First-principles data

cubic AlOs [Pm-3m, No. 221], Sn diffusion via vacancies, on the Al sublattice, in a pair with one Al vacancy | DFT-r2SCAN (remark: in the lowest pair an atom of Os has filled the Al vacancy and left its own site empty) | Bader charge on Sn in the most stable configuration: 0.69 e | m_Sn, lowest-energy state: 0 μ_B | ΔV_rel (ground state): 5.1 Å3 | d_min(Sn-Os) in the lowest-energy configuration: 2.63 Å | d_min(Sn-Al) in the lowest-energy configuration: 2.93 Å